{"formula": "gas-phase reaction SiH3(NHtBu) → SiH2 + tBuNH2", "xc": "r2SCAN-D4//PBE0-D3(BJ)", "remark": "not checked against measurements; the saddle lies below the separated products", "activation enthalpy at 298 K (one step) [kJ/mol]": 266.2}
{"formula": "bare C54-phase TiSi2(001)", "case": "surface Ti atom (bonded to 8 Si, and to N of the adsorbate; 0.1 Å above the adsorbate-free surface's top heavy atom; one of 2 alike) beside reacted SiH2(NHtBu)2 (split into C8H21N2Si (on Si and Ti) and H (on Si)), coverage 0.64 per nm²", "xc": "RPBE ΔSCF on r2SCAN+rVV10 geometries", "remark": "its lab check passed, but had no case like this; the thin slab distorts; the surface is metastable, as it has a lower form; other products may be lower", "core-level Ti 2p3/2 binding-energy shift (relative to the substrate's own line) [eV]": 0.67}
{"formula": "threefold-coordinated N with a dangling bond (bonded to three Ga) near the SiO2/GaN(1-100) interface", "case": "1.0 Å into the GaN from interface 1, Fermi level at the VBM of GaN, against H2 molecules", "xc": "HSE06 hybrid DFT", "remark": "one site in one model; not checked against measurements", "formation energy from the H-passivated site (charge 0) [eV]": 2.71, "formation energy from the H-passivated site (charge -1) [eV]": 4.13}
{"formula": "wurtzite AlN", "case": "point defect Ca_Al, in its lowest form at each charge", "xc": "DD-r2SCAN", "remark": "not checked against measurements", "relaxation volume (charge 0) [Å³]": 12.2, "slope of the formation energy with tensile biaxial strain in the (001) plane (charge 0) [meV/%]": -286, "slope of the formation energy with tensile strain under uniaxial stress along [100] (charge 0) [meV/%]": -102}
{"formula": "an O vacancy near the interface of SiO2 on 4H-SiC(1-100)", "case": "0.3 Å into the amorphous SiO2 from interface 2, at a site bonded to 2 Si", "xc": "r2SCAN meta-GGA", "remark": "one site in one model; one charge is only metastable; the same calculation in HSE06 missed its lab check", "transition level above valence band of 4H-SiC (+2/+1) [eV]": -0.15, "transition level above valence band of 4H-SiC (+2/0) [eV]": -0.17, "transition level above valence band of 4H-SiC (+1/0) [eV]": -0.18}
{"formula": "amorphous In-Ga-O with In:Ga = 1:1", "case": "In atom (bonded to 6 O at 2.07 to 2.65 Å), defect-free, quenched sample 1", "xc": "HSE06 on r2SCAN geometries", "remark": "such values missed their lab check, which had only other elements; a learned potential made the glass", "quadrupole coupling C_Q of ¹¹⁵In [MHz]": 246}
{"formula": "loss of H⁻ from BH3(PH3) on gas-phase electron attachment to leave neutral BH2(PH3)", "xc": "B2GP-PLYP-D3(BJ)//ωB97X-D3(BJ)", "remark": "not checked against measurements", "thermochemical threshold energy at 0 K [eV]": 3.33}
{"formula": "non-crystalline InGaZnO4 formed by cooling at 270 kelvin per picosecond", "case": "Zn atom (bonded to 5 O at 1.95 to 2.13 Å), defect-free, quenched sample 6", "xc": "r2SCAN with semicore states", "remark": "such values missed their lab check; a learned potential made the glass", "quadrupole coupling C_Q of ⁶⁷Zn [MHz]": 28.6}
{"formula": "initially bare NiAl(110), after adsorbing 13.0 N per nm²", "case": "0.92 nm² cell", "xc": "r2SCAN+rVV10", "remark": "a rebuilt layer, which a real surface needn't reach", "mean Bader charge (added N bonded to 3 Al) [e]": -2.43, "mean N-Al bond length (added N bonded to 3 Al) [Å]": 1.802}
{"formula": "SiFI + Cl channel of gas-phase SiFClI dissociation", "xc": "ωB97M-V//ωB97X-D3(BJ)", "remark": "not checked against measurements", "bond dissociation energy at 0 K [eV]": 2.73}
{"formula": "a free-standing (101) film of 6 cation layers cut from tetragonal (P42/nmc) ZrO2", "case": "indexed on a 3.6 × 3.6 × 5.2 Å cell, bare, doped with 1 Sr for Zr and 1 O vacancy per 45 Å² cell, dopants in the outermost cation layer", "xc": "r2SCAN on r2SCAN+rVV10 geometries", "remark": "the same calculation in r2SCAN+rVV10 missed its lab check; the doped film is only metastable with the dopants in the middle", "segregation energy from the film's middle (negative if favorable) [eV per Sr]": -1.883}
{"formula": "the gas-phase insertion SiH2I2 + SiH2 → SiH3SiHI2", "xc": "collision theory for hard spheres 5 Å across", "remark": "not checked against measurements; no saddle was found, and the real rate may be far lower; may be far slower at low pressure", "log10 of an upper bound on the rate constant in cm³ molecule⁻¹ s⁻¹ (100 °C, high-pressure limit)": -9.4, "log10 of an upper bound on the rate constant in cm³ molecule⁻¹ s⁻¹ (200 °C, high-pressure limit)": -9.3, "log10 of an upper bound on the rate constant in cm³ molecule⁻¹ s⁻¹ (300 °C, high-pressure limit)": -9.3, "log10 of an upper bound on the rate constant in cm³ molecule⁻¹ s⁻¹ (400 °C, high-pressure limit)": -9.2}
{"formula": "F on O's site in a stack of orthorhombic Hf0.5Zr0.5O2 between W(001) electrodes with 6.0 more O per nm²", "case": "1.9 Å from the electrode's outer plane at interface 2, at a site bonded to 1 Hf + 2 W, 7.5×10¹³ per cm²", "xc": "HSE06 hybrid DFT", "remark": "one site in one model; not checked against measurements", "formation energy at the electrode's Fermi level (against F2 molecules and O2 molecules) [eV]": -0.24}
{"formula": "reaction Ru(dmpd)* → Ru(CH3C(CH2)CHC(CH2)CH2)* + H* on Ru(10-15)", "case": "dmpd: 2,4-dimethylpentadienyl", "xc": "r2SCAN+rVV10//rev-vdW-DF2", "remark": "this method puts whole depositions too far uphill", "reaction energy (each species adsorbed separately) [eV]": -0.27}
{"formula": "GaCl + O channel of gas-phase GaOCl dissociation", "xc": "ωB97M-V//ωB97X-D3(BJ)", "remark": "not checked against measurements", "bond dissociation energy at 0 K [eV]": 2.89}
{"formula": "amorphous In-Zn oxide (In:Zn = 1:3)", "case": "O atom (bonded to 1 In and 3 Zn; 3.18 Å from the defect) at interstitial H (charge +1; as a hydroxyl; nearest metals Zn at 2.2 Å, Zn at 2.3 Å, In at 2.7 Å, In at 2.8 Å and Zn at 2.9 Å)", "xc": "r2SCAN meta-GGA", "remark": "not checked against measurements; a learned potential made the glass; without the cell's charged background, about 0.2 eV higher per unit of positive charge; with the core hole its sign may differ", "initial-state O 1s binding-energy shift (relative to its element's mean in the defect-free film) [eV]": -0.05, "initial-state O 1s binding-energy shift (relative to the same atom without the defect) [eV]": 0.06}
{"formula": "gaseous ZrCl3I⁺", "case": "doublet, cation of: trichloroiodozirconium", "xc": "ωB97X-D3(BJ)", "Hirshfeld charge on the Zr atom [e]": 0.70, "least positive Hirshfeld charge on one Cl atom [e]": -0.06, "most positive Hirshfeld charge on one Cl atom [e]": -0.05, "Hirshfeld charge on the I atom [e]": 0.46, "Hirshfeld spin population on the Zr atom": 0.00, "lowest Hirshfeld spin population on one Cl atom": 0.00}
{"formula": "the aqueous cleavage of the Ga-As bond of Ga(OH)2(H2O)-AsH2 (a cluster model of GaAs) by water", "case": "no further explicit waters, etchant at 1 mol/L, hydrolysis", "xc": "DLPNO-CCSD(T)/CBS//B3LYP-D4 plus ωB97M-V/SMD solvation", "remark": "this method missed its lab check; the change with temperature is unreliable; the metal has fewer neighbors than in many solids, so may react far more easily than its film; the metal may hold too few waters; ωB97M-V's barriers on metals are below measured ones", "log10 of the Eyring rate per bond in s⁻¹ (80 °C, in pure water)": -3.9, "log10 of the Eyring rate per bond in s⁻¹ (160 °C, in pure water)": -1.8}
{"formula": "MIM capacitor stack with an amorphous Al2O3 dielectric and Pt(111) electrodes", "case": "interface 2", "xc": "LAK", "remark": "one small model of the interface; run without spin; the same calculation in HSE06 failed its lab check on electron barriers", "hole barrier from the Fermi level to the oxide's VBM [eV]": 2.35}
{"formula": "KSn2", "sg": "P63/mmc", "case": "r2SCAN structure", "xc": "HSE06 hybrid DFT", "mean Fermi velocity [×10⁵ m/s]": 9.58}
{"formula": "MoS2 (2H polytype, P63/mmc) containing 7.7×10²⁰ Nb atoms per cm³ on 4.17% of its Mo lattice sites", "case": "bulk layered crystal, periodic array of neutral dopants, at the undoped r2SCAN+rVV10 lattice, no spin-orbit coupling", "xc": "HSE06 on r2SCAN+rVV10 geometries", "remark": "this method missed its lab check", "optical effective mass (undoped host with as many holes in rigid bands) [m_e]": 0.802, "unscreened plasma energy (undoped host with as many holes in rigid bands) [eV]": 1.15}
{"formula": "gas-phase formation of TaHF4 and BH2F from TaF5 and BH3 via ligand exchange", "xc": "collision-limit rate theory on ωB97M-V//ωB97X-D3(BJ)", "remark": "not checked against measurements; no saddle was found, and the real rate may be far lower", "log10 of an upper bound on the reaction probability per collision (100 °C, high-pressure limit)": -1.7, "log10 of an upper bound on the reaction probability per collision (200 °C, high-pressure limit)": -1.2, "log10 of an upper bound on the reaction probability per collision (300 °C, high-pressure limit)": -0.8, "log10 of an upper bound on the reaction probability per collision (400 °C, high-pressure limit)": -0.6}
{"formula": "amorphous indium gallium zinc oxide with an atomic ratio of In:Ga:Zn = 1:2:1", "case": "In atom (bonded to 5 O; 3.77 Å from the defect) at an O vacancy holding one H (charge -1; as H on metal; the missing O was bonded to 1 In, 2 Ga and 1 Zn; nearest metals Ga at 1.8 Å, In at 2.0 Å, In at 2.2 Å, Zn at 2.5 Å and In at 3.2 Å)", "xc": "r2SCAN meta-GGA", "remark": "such values missed their lab check, which had only other elements; a learned potential made the glass; the structure isn't a minimum in HSE06; metals trap two of the electrons, and in HSE06 such forms are almost never as stable as charge +1", "quadrupole coupling C_Q of ¹¹⁵In [MHz]": -254, "field-gradient asymmetry η": 0.43}
{"formula": "TiN(111), with a full layer of O in the places of the next N, after adsorbing 9.7 Cl per nm²", "case": "reaction 1/2 Cl2(g) → Cl(surface), 0.93 nm² cell", "xc": "r2SCAN+rVV10", "remark": "not checked against measurements; a rebuilt layer, which a real surface needn't reach", "mean reaction energy (from zero up to this coverage) [eV]": -1.57, "mean reaction energy (from 6.5 per nm² up to this coverage) [eV]": -1.30}
{"formula": "Al2Ti", "sg": "Cmmm", "case": "vacancy-mediated Al self-diffusion jump, 2.88 Å jump with fractional vector 0, -0.17, 0.5, from the 2b Al site to the 4j Al site, with the a axis shorter than b", "xc": "LAK + a wind-force scattering model", "remark": "the same calculation in r2SCAN missed its lab check; the scattering model may not suit this case; its sign is often wrong in transition metals", "electron-wind coefficient K, the wind's effective charge times the resistivity (negative if pushed along the electron flow) (current along the jump) [μΩ cm]": -54}
{"formula": "amorphous Al2O3 with 7.2 OH per nm²", "case": "bis(tert-butylimido)bis(dimethylamido)molybdenum adsorbed on a full inhibitor layer of acetylacetone (enol) (bound by Hacac + OH* → C5H7O2* + H2O; 3.6 per nm²), 1.11 nm² cell", "xc": "rev-vdW-DF2//r2SCAN+rVV10", "remark": "not checked against measurements; crowded by its periodic images; one patch of a glass that a learned potential made; the slab has a lower form", "molecular adsorption energy (negative if bound) [eV]": -0.76}
{"formula": "the gas-phase dissociation ReO(OMe)⁻ → ReO⁻ + OCH3", "xc": "ωB97M-V//ωB97X-D3(BJ)", "remark": "not checked against measurements", "dissociation energy at 0 K [eV]": 4.62}
{"formula": "the gas-phase reaction In(dmae) → In + dmae", "case": "dmae: 2-dimethylaminoethoxo", "xc": "r2SCAN-D4//PBE0-D3(BJ)", "remark": "not checked against measurements; spin-orbit coupling is treated only roughly", "bond dissociation enthalpy at 298 K [kJ/mol]": 340.7}
{"formula": "amorphous In-Ga-Zn oxide (In:Ga:Zn = 2:1:2)", "case": "O atom (bonded to 4 In and 1 Zn; 3.86 Å from the defect) at an O vacancy (charge 0; the missing O was bonded to 2 Ga and 1 Zn; nearest metals Ga at 1.4 Å, Ga at 1.7 Å, Zn at 2.0 Å, Zn at 3.0 Å and In at 3.2 Å)", "xc": "r2SCAN meta-GGA", "remark": "such values missed their lab check; a learned potential made the glass", "quadrupole coupling C_Q of ¹⁷O [MHz]": 1.52, "field-gradient asymmetry η": 0.66}
{"formula": "the gas-phase dissociative ionization e⁻ + ZnCl(NH2) → Zn(NH2) + Cl⁺ + 2 e⁻", "xc": "r2SCAN-D4//ωB97X-D3(BJ)", "remark": "not checked against measurements", "thermochemical threshold energy at 0 K [eV]": 17.58}
{"formula": "product complex of the gas-phase protolysis CoCp(CO)2 + HCOOH → Co(HCOO)(CO)2 + CpH", "case": "singlet", "xc": "r2SCAN-D4//ωB97X-D3(BJ)", "remark": "not checked against measurements", "enthalpy at 298 K relative to the separated reactants [kJ/mol]": 41.6}
{"formula": "Mo monomer on bare MgO(100)", "xc": "DFT (PBEsol)", "remark": "the same calculation in r2SCAN+rVV10 missed its lab check on metal adatoms", "adsorption energy from the free atom (negative if bound) [eV]": -0.592}